[transition-state theory on rev-vdW-DF2//r2SCAN+rVV10] Ge(100)-(2×1), with one H on each dimer atom, etch step (*Ge)2(*GeH)Ge(CH3) + HF(g) → (*Ge)2GeF(CH3) + *GeH2 (HF breaking the Ge-Ge dimer bond), 1.28 nm² cell (remark: r2SCAN+rVV10 missed its lab check on barriers): log10 of the rate of crossing the barrier in s⁻¹ (from the gas at 1 Torr, per free site, 25 °C) = -14.0, log10 of the rate of crossing the barrier in s⁻¹ (from the gas at 1 Torr, per free site, 250 °C) = -6.7, log10 of the rate of crossing the barrier in s⁻¹ (from the gas at 1 Torr, per free site, 600 °C) = -2.7, log10 of the rate constant of crossing the barrier in s⁻¹ (from the adsorbed state, 25 °C) = -7.8, log10 of the rate constant of crossing the barrier in s⁻¹ (from the adsorbed state, 250 °C) = 0.6
[transition-state theory on ωB97M-V//r2SCAN+rVV10] low-cristobalite SiO₂(101) with 4.9 single silanol groups per square nanometre, reaction O-Fe(C5H5)* + H2O → O-Fe(OH)* + CpH (co-reactant's ligand exchange; following O-H* + FeCp2 → O-Fe(C5H5)* + CpH; the grafted Fe is bonded to one O and one OH of the surface), 1.63 nm² supercell (remark: r2SCAN+rVV10 missed its lab check on barriers; the products lie above the transition state): log10 of the rate of crossing the barrier in s⁻¹ (from the gas at 1 Torr, per free site, 100 °C) = 3.3, log10 of the rate of crossing the barrier in s⁻¹ (from the gas at 1 Torr, per free site, 200 °C) = 3.0, log10 of the rate of crossing the barrier in s⁻¹ (from the gas at 1 Torr, per free site, 300 °C) = 2.8, log10 of the rate of crossing the barrier in s⁻¹ (from the gas at 1 Torr, per free site, 400 °C) = 2.7, log10 of the rate constant of crossing the barrier in s⁻¹ (from an intermediate, 100 °C) = 2.7, log10 of the rate constant of crossing the barrier in s⁻¹ (from an intermediate, 200 °C) = 4.8
[transition-state theory on HSE06-D3(BJ)//r2SCAN+rVV10 with a CCSD(T) cluster correction] fully H-terminated diamond(111) (1 ML, one H per top-layer C), etch step (*C)3CH + H(g) → (*C)2CH2 + *C• (H• breaking the C-C back bond), cell area 0.88 nm² (remark: this method missed its lab check on barriers; a lower path may exist; semilocal DFT tends to lower or remove radicals' barriers): log10 of the rate of crossing the barrier in s⁻¹ (from the gas at 1 Torr, per free site, 25 °C) = -35.9, log10 of the rate of crossing the barrier in s⁻¹ (from the gas at 1 Torr, per free site, 250 °C) = -18.4, log10 of the rate of crossing the barrier in s⁻¹ (from the gas at 1 Torr, per free site, 600 °C) = -9.1
[transition-state theory on HSE06-D3(BJ)//r2SCAN+rVV10] β-Si₃N₄(0001) surface terminated with 6.0 F and 6.0 NH per nm², ligand transfer F* + AlCl2(CH3) → Cl* + AlFCl(CH3), which hands Cl to a top Si atom (originally bonded to 3 N and 1 F), 1.50 nm² supercell (remark: r2SCAN+rVV10 missed its lab check on barriers; a higher saddle may lie on the way; a lower path may exist): log10 of the rate of crossing the barrier in s⁻¹ (from the gas at 1 Torr, per free site, 150 °C) = -7.3, log10 of the rate of crossing the barrier in s⁻¹ (from the gas at 1 Torr, per free site, 250 °C) = -5.9, log10 of the rate of crossing the barrier in s⁻¹ (from the gas at 1 Torr, per free site, 350 °C) = -4.9, log10 of the rate constant of crossing the barrier in s⁻¹ (from the adsorbed state, 150 °C) = -5.7, log10 of the rate constant of crossing the barrier in s⁻¹ (from the adsorbed state, 250 °C) = -2.3, log10 of the rate constant of crossing the barrier in s⁻¹ (from the adsorbed state, 350 °C) = 0.1
[transition-state theory on HSE06-D3(BJ)//r2SCAN+rVV10] (2×1) phase of H-capped Si(001), reaction GeH3SiH3(g) + H* → GeH3* + SiH4(g) (exchange with a surface group; the molecule's Ge atom gives one of its own H atoms to the leaving group, and takes the surface's) at a surface Ge atom next to Si, cell area 2.36 nm² (remark: not checked against measurements): log10 of the rate of crossing the barrier in s⁻¹ (from the gas at 1 Torr, per free site, 400 °C) = -5.4, log10 of the rate of crossing the barrier in s⁻¹ (from the gas at 1 Torr, per free site, 600 °C) = -3.4, log10 of the rate of crossing the barrier in s⁻¹ (from the gas at 1 Torr, per free site, 800 °C) = -2.1, log10 of the rate of crossing the barrier in s⁻¹ (from the gas at 1 Torr, per free site, 1000 °C) = -1.2, log10 of the rate constant of crossing the barrier in s⁻¹ (from the adsorbed state, 400 °C) = 2.0, log10 of the rate constant of crossing the barrier in s⁻¹ (from the adsorbed state, 600 °C) = 4.7
[transition-state theory on r2SCAN+rVV10] (001)-oriented SnF₄ surface, ligand transfer F* + TiCl4 → Cl* + TiFCl3, which hands Cl to a top Sn atom (originally bonded to 6 F; already with 1 Cl in place of as many F), 1.65 nm² supercell (remark: this method missed its lab check on barriers; a lower path may exist; the products lie above the transition state; the saddle may be that of another motion): log10 of the rate of crossing the barrier in s⁻¹ (from the gas at 1 Torr, per free site, 150 °C) = -4.8, log10 of the rate of crossing the barrier in s⁻¹ (from the gas at 1 Torr, per free site, 250 °C) = -4.0, log10 of the rate of crossing the barrier in s⁻¹ (from the gas at 1 Torr, per free site, 350 °C) = -3.4, log10 of the rate constant of crossing the barrier in s⁻¹ (from the adsorbed state, 150 °C) = 2.4, log10 of the rate constant of crossing the barrier in s⁻¹ (from the adsorbed state, 250 °C) = 4.0, log10 of the rate constant of crossing the barrier in s⁻¹ (from the adsorbed state, 350 °C) = 5.1
[transition-state theory on RPBE//r2SCAN+rVV10] amorphous Al₂O₃ surface with an F coverage of 7.2 nm⁻², ligand transfer F* + NbCl5 → Cl* + NbFCl4, which hands Cl to a top Al atom (originally bonded to 2 O and 2 F), 1.11 nm² supercell (remark: r2SCAN+rVV10 missed its lab check on barriers; a higher saddle may lie on the way; one patch of a glass that a learned potential made; the surface is metastable, as it has a lower form): log10 of the rate of crossing the barrier in s⁻¹ (from the gas at 1 Torr, per free site, 250 °C) = -6.4, log10 of the rate of crossing the barrier in s⁻¹ (from the gas at 1 Torr, per free site, 350 °C) = -5.4
[transition-state theory on rev-vdW-DF2//r2SCAN+rVV10] H-covered Ge(001)-2×1, reaction Ge2H6(g) + H* → GeH3* + GeH4(g) (exchange with a surface group; the molecule's Ge atom gives one of its own H atoms to the leaving group, and takes the surface's) at a surface Sn atom next to Ge, 2.56 nm² cell (remark: not checked against measurements; a lower path may exist): log10 of the rate of crossing the barrier in s⁻¹ (from the gas at 1 Torr, per free site, 300 °C) = -7.0, log10 of the rate of crossing the barrier in s⁻¹ (from the gas at 1 Torr, per free site, 400 °C) = -5.4, log10 of the rate of crossing the barrier in s⁻¹ (from the gas at 1 Torr, per free site, 500 °C) = -4.3, log10 of the rate constant of crossing the barrier in s⁻¹ (from the adsorbed state, 300 °C) = 1.8, log10 of the rate constant of crossing the barrier in s⁻¹ (from the adsorbed state, 400 °C) = 3.6, log10 of the rate constant of crossing the barrier in s⁻¹ (from the adsorbed state, 500 °C) = 4.9
[transition-state theory on r2SCAN+rVV10] 4H-SiC(112̄0) with all other surface sites terminated by H, reaction GeH4(g) → GeH3* + H* (dissociative adsorption; GeH3 goes to the C atom and H to the Si atom) at two bonded surface atoms (bare Si and bare C), cell area 1.07 nm² (remark: this method missed its lab check on barriers): log10 of the rate of crossing the barrier in s⁻¹ (from the gas at 1 Torr, per free site, 1100 °C) = 3.0, log10 of the rate of crossing the barrier in s⁻¹ (from the gas at 1 Torr, per free site, 1350 °C) = 3.0, log10 of the rate of crossing the barrier in s⁻¹ (from the gas at 1 Torr, per free site, 1600 °C) = 3.1, log10 of the rate constant of crossing the barrier in s⁻¹ (from the adsorbed state, 1100 °C) = 10.4
[transition-state theory on HSE06-D3(BJ)//r2SCAN+rVV10] hydroxylated m-HfO₂(1̄11) (2.3 terminal OH nm⁻², 2.3 bridging OH nm⁻²), reaction O-H* + SiH4 → O-SiH3* + H2 (first ligand exchange), cell area 1.31 nm² (remark: r2SCAN+rVV10 missed its lab check on barriers; the saddle may be that of another motion; this method's largest rise lies between other states): log10 of the rate of crossing the barrier in s⁻¹ (from the gas at 1 Torr, per free site, 100 °C) = 2.4, log10 of the rate of crossing the barrier in s⁻¹ (from the gas at 1 Torr, per free site, 200 °C) = 2.1, log10 of the rate of crossing the barrier in s⁻¹ (from the gas at 1 Torr, per free site, 300 °C) = 1.9, log10 of the rate of crossing the barrier in s⁻¹ (from the gas at 1 Torr, per free site, 400 °C) = 1.8, log10 of the rate constant of crossing the barrier in s⁻¹ (from the adsorbed state, 100 °C) = 6.6, log10 of the rate constant of crossing the barrier in s⁻¹ (from the adsorbed state, 200 °C) = 7.9
[transition-state theory on HSE06-D3(BJ)//r2SCAN+rVV10] clean 2×2 adatom–rest-atom reconstructed Si(111), etch step CH3F(g) → CH3 (on 1 Si) + F (on 1 Si) (CH3F breaking its C-F bond), 1.54 nm² supercell (remark: not checked against measurements): log10 of the rate of crossing the barrier in s⁻¹ (from the gas at 1 Torr, per free site, 25 °C) = -5.4, log10 of the rate of crossing the barrier in s⁻¹ (from the gas at 1 Torr, per free site, 250 °C) = -2.3, log10 of the rate of crossing the barrier in s⁻¹ (from the gas at 1 Torr, per free site, 600 °C) = -0.4, log10 of the rate constant of crossing the barrier in s⁻¹ (from the adsorbed state, 25 °C) = 0.2, log10 of the rate constant of crossing the barrier in s⁻¹ (from the adsorbed state, 250 °C) = 4.7, log10 of the rate constant of crossing the barrier in s⁻¹ (from the adsorbed state, 600 °C) = 7.2
[transition-state theory on HSE06-D3(BJ)//r2SCAN+rVV10] amorphous-phase HfF₄, ligand transfer F* + BBr3 → Br* + BFBr2, which hands Br to a top Hf atom (originally bonded to 6 F), 1.39 nm² supercell (remark: r2SCAN+rVV10 missed its lab check on barriers; one site of one small amorphous model): log10 of the rate of crossing the barrier in s⁻¹ (from the gas at 1 Torr, per free site, 150 °C) = 3.8, log10 of the rate of crossing the barrier in s⁻¹ (from the gas at 1 Torr, per free site, 250 °C) = 3.2, log10 of the rate of crossing the barrier in s⁻¹ (from the gas at 1 Torr, per free site, 350 °C) = 2.7
[transition-state theory on ωB97M-V//r2SCAN+rVV10] bare InAs(111)B surface in its (2×2) phase, reaction Al(CH3)3(g) → Al(CH3)2* + CH3* (dissociative adsorption) at two atoms of one trimer (bare As and bare As), 1.92 nm² supercell (remark: r2SCAN+rVV10 missed its lab check on barriers): log10 of the rate of crossing the barrier in s⁻¹ (from the gas at 1 Torr, per free site, 400 °C) = -5.8, log10 of the rate of crossing the barrier in s⁻¹ (from the gas at 1 Torr, per free site, 550 °C) = -4.7, log10 of the rate of crossing the barrier in s⁻¹ (from the gas at 1 Torr, per free site, 700 °C) = -3.9, log10 of the rate constant of crossing the barrier in s⁻¹ (from the adsorbed state, 400 °C) = 1.4, log10 of the rate constant of crossing the barrier in s⁻¹ (from the adsorbed state, 550 °C) = 3.4, log10 of the rate constant of crossing the barrier in s⁻¹ (from the adsorbed state, 700 °C) = 4.8
[transition-state theory on r2SCAN+rVV10] bare anatase TiO2(101), reaction SiCl4 → SiCl3* + Cl* (dissociative adsorption), 1.16 nm² cell (remark: this method missed its lab check on barriers; a barrierless path may exist): log10 of the rate of crossing the barrier in s⁻¹ (from the gas at 1 Torr, per free site, 200 °C) = 4.4, log10 of the rate of crossing the barrier in s⁻¹ (from the gas at 1 Torr, per free site, 300 °C) = 3.9, log10 of the rate of crossing the barrier in s⁻¹ (from the gas at 1 Torr, per free site, 400 °C) = 3.5, log10 of the rate constant of crossing the barrier in s⁻¹ (from the adsorbed state, 100 °C) = 8.3, log10 of the rate constant of crossing the barrier in s⁻¹ (from the adsorbed state, 200 °C) = 9.1, log10 of the rate constant of crossing the barrier in s⁻¹ (from the adsorbed state, 300 °C) = 9.6
[transition-state theory on r2SCAN+rVV10] fluorinated wz-ZnO(101̄0), 11.9 F nm⁻², ligand transfer F* + SiH2Cl2 → Cl* + SiH2FCl, which hands Cl to a top Zn atom (originally bonded to 4 F and 1 O), 1.34 nm² supercell (remark: this method missed its lab check on barriers; the surface is metastable, as it has a lower form): log10 of the rate of crossing the barrier in s⁻¹ (from the gas at 1 Torr, per free site, 150 °C) = 1.4, log10 of the rate of crossing the barrier in s⁻¹ (from the gas at 1 Torr, per free site, 250 °C) = 1.3, log10 of the rate of crossing the barrier in s⁻¹ (from the gas at 1 Torr, per free site, 350 °C) = 1.3, log10 of the rate constant of crossing the barrier in s⁻¹ (from the adsorbed state, 150 °C) = 6.4, log10 of the rate constant of crossing the barrier in s⁻¹ (from the adsorbed state, 250 °C) = 7.4, log10 of the rate constant of crossing the barrier in s⁻¹ (from the adsorbed state, 350 °C) = 8.1
[transition-state theory on r2SCAN+rVV10] zinc-blende ZnS(110) with 2/3 ML molecular H₂S and 1/3 ML dissociated H₂S (SH + H), ML counted per top Zn, reaction S-H* + TiCl4 → S-TiCl3* + HCl (first ligand exchange), 1.22 nm² supercell (remark: this method missed its lab check on barriers; the reference surface relaxed to a lower form): log10 of the rate of crossing the barrier in s⁻¹ (from the gas at 1 Torr, per free site, 100 °C) = -0.7, log10 of the rate of crossing the barrier in s⁻¹ (from the gas at 1 Torr, per free site, 200 °C) = -0.4, log10 of the rate of crossing the barrier in s⁻¹ (from the gas at 1 Torr, per free site, 300 °C) = -0.2, log10 of the rate of crossing the barrier in s⁻¹ (from the gas at 1 Torr, per free site, 400 °C) = 0.0, log10 of the rate constant of crossing the barrier in s⁻¹ (from the adsorbed state, 100 °C) = 3.5, log10 of the rate constant of crossing the barrier in s⁻¹ (from the adsorbed state, 200 °C) = 5.3